First-principles data

When the recoil ejection of Br from the surface of Si(111), with one H on each top Si atom, then modified (H replaced by Br: 0.9 per nm²) (kick along the outward normal to the Br atom, which has 1 Br-Si bond to the surface and is outermost, 1.15 nm² cell at 0 K, one trajectory after a recoil of 4.775 eV) is calculated with r2SCAN molecular dynamics, the maximum restoring force on the Br atom is 2.28 eV/Å, the bromine height increase Δh at peak force is 0.73 angstrom, the polar emission angle as the Br comes clear of the surface is 0 °, the E∥ of Br as it clears the surface is 0.00 eV, the lattice kinetic energy as the departing Br atom clears the slab is 0.37 eV and the maximum slab-atom displacement d_max as the Br clears the surface is 0.28 angstrom.